formula & symmetry & system & theory & remark & surface energy σ [J m-2] \\
\hline
SbP3O9 & Cc & (001) surface & DFT (r2SCAN) & may be polar & 0.5 \\
(100)-oriented CuBe2GaTe4 surface & I-4 & - & r2SCAN+rVV10 & - & 0.9 \\
(21-30)-oriented Sc6FeTe2 surface & P-62m & - & DFT (r2SCAN) & - & 0.9 \\
(10-14)-oriented MgIn10O16 surface & R3m & - & DFT (r2SCAN) & may be polar & 1.3 \\